Simulation summary

hydrolysis of the Si–N bond in the silicon nitride cluster model SiH(OH)₂-NHSiH₃ by water in aqueous solution, 3 additional explicit water molecules, pure water, direct pathway without an adduct
functional: LC-ωPBE-D3(BJ)/SMD//B3LYP-D4
remark: this method missed its lab check
relative Gibbs energy of the pre-reactive complex (25 °C, separated reactants as zero): 15.2 kJ/mol
ΔG(TS) vs. isolated reactants at 25 °C (Si–O formation, Si–N scission, 3 H transfers): 83.0 kJ/mol
relative Gibbs energy of the post-reaction complex (25 °C, separated reactants as zero): -15.1 kJ/mol

pristine m-ZrO₂(-111) after substitution of S for 1.5 O/nm², reaction O(surface) + 1/2 S2(g) → S(surface) + 1/2 O2(g), surface unit cell of 1.33 nm²
functional: r2SCAN+rVV10
remark: not checked against measurements
ΔE_r averaged over coverage from 0 to this value: 1.27 eV

antipolar Pbca polymorph of Hf₀.₅Zr₀.₅O₂ containing 3.12% aluminum in its cation sublattice and 1.56% fluorine in its anion sublattice, zero stress, one Zr₁₆Hf₁₅AlO₆₃F special quasirandom structure (SQS)
functional: HSE06 on r2SCAN+rVV10 geometries
remark: not checked against measurements
highest occupied level relative to that of the polar Pca2_1 phase, aligned at the anions: -0.07 eV
lowest unoccupied level relative to that of the polar Pca21 phase, aligned at the anions: -0.23 eV

the gas-phase reaction ZrCp2(NEt2)2 → ZrCp2(NEt2) + NEt2
functional: a collision-limit estimate on ωB97M-V//PBE0-D3(BJ)
remark: not checked against measurements
maximum possible log10 k∞ at 200 °C, k∞ in s⁻¹: -9.6
maximum possible log10 k∞ at 300 °C, k∞ in s⁻¹: -4.3
maximum possible log10 k∞ at 400 °C, k∞ in s⁻¹: -0.6

Ge3 Sc5 (No. 193), r2SCAN-optimized geometry
functional: HSE06
Sharvin conductance per unit area through the (0001) plane: 0.235 ×10¹⁵ S/m²
Sharvin conductance per unit area through the (10-10) plane: 0.188 ×10¹⁵ S/m²
Sharvin conductance per unit area through the (11-20) plane: 0.187 ×10¹⁵ S/m²
Sharvin conductance per unit area through the (10-11) plane: 0.226 ×10¹⁵ S/m²

H interstitial in amorphous In-Ga-Zn-O (In:Ga:Zn = 2:1:2), independent structural model 5 with 161 atoms
functional: HSE06
remark: a learned potential made the glass; the activation energy is too high, to judge by measurements
percolation barrier for migration, referenced to the deepest site, charge +1: 1.46 eV

CoSi2 (Fm-3m), Mo on Si's site
functional: LAK + defect scattering theory
remark: not checked against measurements
Δρ_0/c in the dilute limit: 13.6 μΩ cm per at.%

m-Hf₀.₅Zr₀.₅O₂ (-101) slab in vacuum (P21/c, 8 cation layers), Hf and Zr planes interleaved one by one, +1.5% applied biaxial strain, both faces bare
functional: r2SCAN+rVV10
remark: not checked against measurements
magnitude of the cation off-centring relative to the anions, parallel to the surface, at the centre of the film: 0.045 Å
magnitude of the out-of-plane cation–anion polar displacement at the film center: 0.000 Å